Simulation summary

We ran N12 on a neutral O interstitial in Ti2Sn [I4/mmm] (27-atom cell, Sn-rich) (remark: doubtful: it includes the strain energy of another functional's geometry) and found that its energy of formation is -4.40 eV.